Computed values

Task: estimate the TASK result for the (010) surface of MgAgInSe3 in Cm (4.2 Å film).
Answer: electron affinity 3.00 eV

Q: What does OFR2 give for an Al dopant on a Fe site in cubic ZrFe4Au in F-43m (1 in 16) (remark: doubtful: it includes the strain energy of another functional's geometry)?
A: The ΔE_sub is -0.61 eV.